Simulation summary

Q: What does r2SCAN with HSE06 band edges give for interstitial hydrogen (H(i)) in monoclinic Ba2LaO6Ta (C2/m) (at the chemical potential limit most favorable to the defect)?
A: The formation energy with Fermi level in mid gap is 0.70 eV.

Task: estimate the r2SCAN with HSE06 band edges result for Cr on V's site in AlVO4 (P-1) (site 2i at 0.48 0.2 0.38, in the growth that favours it most).
Answer: formation energy with Fermi level in mid gap 1.06 eV

Q: What does r2SCAN with HSE06 band edges give for antimony replacing germanium (Sb(Ge)) in alpha-quartz GeO2 (at the chemical potential limit most favorable to the defect)?
A: The formation energy with Fermi level in mid gap is 0.89 eV.

Task: estimate the r2SCAN with HSE06 band edges result for antimony replacing germanium (Sb(Ge)) in monoclinic Al2Ge2O7 (C2/c) (at the chemical potential limit most favorable to the defect).
Answer: formation energy with Fermi level in mid gap 1.35 eV

Q: What does r2SCAN with HSE06 band edges give for carbon replacing oxygen (C(O)) in monoclinic Hf3N2O3 (Cm) (Wyckoff site 2a, (x, y, z) = (0.17, 0, 0.87), atomic chemical potentials minimizing the defect formation energy) (remark: further charges may be stable)?
A: The formation energy with Fermi level in mid gap is 2.82 eV.

Q: What does r2SCAN with HSE06 band edges give for yttrium replacing barium (Y(Ba)) in scheelite-type BaMoO4 (I41/a) (at the chemical potential limit most favorable to the defect) (remark: further charges may be stable)?
A: The formation energy with Fermi level in mid gap is -0.45 eV.

Q: What does r2SCAN with HSE06 band edges give for zinc replacing lithium (Zn(Li)) in β-Li3O4P (Pmn21) (Wyckoff site 4b, x = 0.25, y = 0.33, z = 0.5, growth conditions minimizing the defect formation energy) (remark: further charges may be stable)?
A: The formation energy with Fermi level in mid gap is 0.51 eV.

Task: estimate the r2SCAN with HSE06 band edges result for niobium replacing tungsten (Nb(W)) in rhombohedral O6Sr3W (R-3) (Wyckoff site 3b, x = 0, y = 0, z = 0.5, growth conditions minimizing the defect formation energy).
Answer: formation energy with Fermi level in mid gap 0.11 eV

Task: estimate the r2SCAN with HSE06 band edges result for sodium replacing barium (Na(Ba)) in triclinic BaF7P (P-1) (at the chemical potential limit most favorable to the defect) (remark: further charges may be stable).
Answer: formation energy with Fermi level in mid gap -1.05 eV

Task: estimate the r2SCAN with HSE06 band edges result for europium replacing thulium (Eu(Tm)) in monoclinic BClO7Tm4 (P21/c) (Wyckoff 4e, fractional coordinates (0.32, 0.61, 0.78), defect formation energy minimized over allowed chemical potentials).
Answer: formation energy with Fermi level in mid gap 0.26 eV

Task: estimate the r2SCAN with HSE06 band edges result for iron replacing magnesium (Fe(Mg)) in GeMgO3 ilmenite (at the chemical potential limit most favorable to the defect).
Answer: formation energy with Fermi level in mid gap -0.13 eV

Q: What does r2SCAN with HSE06 band edges give for Mg on In's site in Li4InAsO6 (C2) (in the growth that favours it most) (remark: further charges may be stable)?
A: The formation energy with Fermi level in mid gap is -0.38 eV.

Task: estimate the r2SCAN with HSE06 band edges result for antisite hafnium on the silicon sublattice (Hf(Si)) in hexagonal HfO9Si3Sr (P-6c2) (at the chemical potential limit most favorable to the defect).
Answer: formation energy with Fermi level in mid gap 2.65 eV

Q: What does r2SCAN with HSE06 band edges give for interstitial Sc in ScVO4 (Cmcm) (in the growth that favours it most) (remark: further charges may be stable)?
A: The formation energy with Fermi level in mid gap is -0.43 eV.

Task: estimate the r2SCAN with HSE06 band edges result for the calcium self-interstitial (Ca(i)) in orthorhombic CaO3Ti (at the chemical potential limit most favorable to the defect) (remark: By its imaginary polar vibration the perfect crystal would distort at 0 K, and these numbers are for the undistorted form).
Answer: formation energy with Fermi level in mid gap 0.47 eV

Q: What does r2SCAN with HSE06 band edges give for vanadium replacing niobium in double perovskite AlNbO6Sr2 (at the chemical potential limit most favorable to the defect)?
A: The formation energy with Fermi level in mid gap is 0.89 eV.